First-principles data

Within MACE-MPA-0 (machine-learned potential), InAl3N2As2 (P3m1, #156) is found to have a C44 of 38.11 GPa, a polycrystalline Poisson's ratio ν (Hill average) of 0.339, a Vickers hardness HV from an empirical formula of 5.008 GPa, an aggregate compressional wave velocity VP of 5.590 km s⁻¹, a shear sound speed (polycrystalline) of 2.757 km s⁻¹ and an elastic Debye temperature θD of 353.1 K.
LaAgZn2 (F-43m, #216) was studied in HSE06, where its C44 equals 3.87 GPa, its polycrystalline Poisson's ratio ν (Hill average) equals 0.441, its aggregate compressional wave velocity VP equals 3.147 km s⁻¹, its shear sound speed (polycrystalline) equals 1.019 km s⁻¹ and its elastic Debye temperature θD equals 124.0 K.